Simulation summary

Al(CH3) adsorbed on Al-terminated Al3Ta(110) by rev-vdW-DF2 => nearest-neighbour Al_ads–Ta_surf distance 2.62 Å, minimum Al-Al bond length between adsorbate and surface 2.71 Å, d_Al–C of the adsorbed species 1.97 Å, d_C–H of the adsorbed species 1.10 Å
AlMe3 adsorbed on bare θ-TaN(0001), ending in Ta, molecularly adsorbed at 1.12 per nm² by vdW-DF2 (remark: the surface is metastable, as it has a lower form; at best metastable, as a reacted form is lower in r2SCAN+rVV10) => shortest interfacial Al-Ta bond, adsorbate Al to substrate Ta 2.85 Å